C8H11N3O3S [P-1, no. 2]
functional: r2SCAN+rVV10
electron effective mass m*: 9.70 m_0